compound & symmetry & case & functional & remark & result \\
\hline
Ti4Ir7Si6 & Im-3m & scandium at the titanium position, 1 in every 8 substituted & HSE06 & - & average DOS within approximately ±0.4 eV of the Fermi level 0.273 states/eV per atom \\
NiSeS & - & nitrogen at the sulfur position in a sheet, 25% N-doped & LDA & - & average DOS within approximately ±0.4 eV of the Fermi level 0.633 states/eV per atom \\
Y6Al2O & Fm-3m & germanium at the aluminum position, 25% Ge-doped & HSE06 & - & average DOS within approximately ±0.4 eV of the Fermi level 0.788 states/eV per atom \\
Ca2Pd3Ga & R-3m & - & LDA & - & average DOS within approximately ±0.4 eV of the Fermi level 0.388 states/eV per atom \\
CaNi4B & P6/mmm & gallium at the boron position, 1 in every 6 substituted & LDA & - & average DOS within approximately ±0.4 eV of the Fermi level 0.856 states/eV per atom \\
Ru3Ge7 & Im-3m & neutral germanium vacancy (4-fold site), 40-atom supercell & PBEsol & - & average DOS within approximately ±0.4 eV of the Fermi level 0.482 states/eV per atom \\
BaPd3Ge & Imma & neutral palladium vacancy (site 2 of 2), 30-atom supercell & PBEsol & - & average DOS within approximately ±0.4 eV of the Fermi level 0.419 states/eV per atom \\
Pt2Al & Pnma & - & mBEEF & - & average DOS within approximately ±0.4 eV of the Fermi level 0.361 states/eV per atom \\
Hf3PtS4Te4 & P2/m & - & HSE12 & - & average DOS within approximately ±0.4 eV of the Fermi level 0.169 states/eV per atom \\
Ag5Pb2O6 & P-31m & neutral helium interstitial, 39-atom supercell & MS-B86bl & - & average DOS within approximately ±0.4 eV of the Fermi level 0.097 states/eV per atom \\
Zr4C2SbS & P-6m2 & scandium at the zirconium position (site 1 of 2), 1 in every 16 substituted & HSE06 & - & average DOS within approximately ±0.4 eV of the Fermi level 0.318 states/eV per atom \\
CrWN2 & Cm & V substituting for Cr, 1 in 8 & SOGGA & - & average DOS within approximately ±0.4 eV of the Fermi level 0.471 states/eV per atom; spin polarisation near the Fermi level 1.22 %; net μ_spin per cell 1.309 μB; maximum atom-resolved spin moment 2.388 μB \\
A15 Nb3Rh & - & - & HISS & - & average DOS within approximately ±0.4 eV of the Fermi level 0.464 states/eV per atom \\
Zr4GaN2S & P-6m2 & - & r2SCAN+SOC & - & average DOS within approximately ±0.4 eV of the Fermi level 0.389 states/eV per atom \\
V4W3Cr & P4/mmm & - & HSE06 & - & average DOS within approximately ±0.4 eV of the Fermi level 0.766 states/eV per atom \\
Y2ScZn & P4mm & - & PBEsol & - & average DOS within approximately ±0.4 eV of the Fermi level 1.250 states/eV per atom \\
MgPdGa & P-6m2 & neutral palladium vacancy, 36-atom supercell & OFR2 & - & average DOS within approximately ±0.4 eV of the Fermi level 0.340 states/eV per atom \\
Fe5B2Si & I4/mcm & Mg substituting for Si, 1 in 4 & HSE06 & - & average DOS within approximately ±0.4 eV of the Fermi level 0.270 states/eV per atom; spin polarisation near the Fermi level -28.25 %; net μ_spin per cell 51.26 μB; maximum atom-resolved spin moment 2.870 μB \\
SrAuSi & P-6m2 & - & LDA & doubtful & average DOS within approximately ±0.4 eV of the Fermi level 0.548 states/eV per atom \\
Ta2AlC MAX phase & P6_3/mmc & rhenium at the aluminum position, 1 in every 8 substituted & PBEsol & - & average DOS within approximately ±0.4 eV of the Fermi level 0.387 states/eV per atom \\
ZrNiCuAl & F-43m & Au substituting for Cu, 1 in 8 & r²SCAN & - & average DOS within approximately ±0.4 eV of the Fermi level 0.451 states/eV per atom \\
Co5Ni4 & I4/mmm & neutral Co vacancy (next to 6 Co and 6 Ni), 27-atom cell & PBEsol & - & average DOS within approximately ±0.4 eV of the Fermi level 1.141 states/eV per atom; spin polarisation near the Fermi level -61.05 %; net μ_spin per cell 30.44 μB; maximum atom-resolved spin moment 1.772 μB \\
rhombohedral Mn5Al8 & - & antimony at the aluminum position (next to 7 Al and 5 Mn), 1 in every 16 substituted & r²SCAN & - & average DOS within approximately ±0.4 eV of the Fermi level 0.506 states/eV per atom; spin polarisation near the Fermi level -23.15 %; net μ_spin per cell 29.01 μB; maximum atom-resolved spin moment 3.314 μB \\
Zr4FeNi & I422 & cobalt at the nickel position, 1 in every 4 substituted & r2SCAN+rVV10 & - & average DOS within approximately ±0.4 eV of the Fermi level 1.003 states/eV per atom \\